Simulation summary

Calculations on Rh on In's site in bixbyite In2O3 (Ia-3) (charge +2, spin 1, on the In site with 6 O at a mean 2.18 Å, about Ci symmetry, nucleus: In with 6 O at 2.10 to 2.27 Å, 3.87 Å from the atom with the most spin, mean of 2 alike) with r2SCAN on HSE06 geometries yield a ¹¹⁵In nuclear quadrupole coupling constant of -149 MHz and an integrated spin magnetization in the atom's Voronoi volume of 0.001 electrons.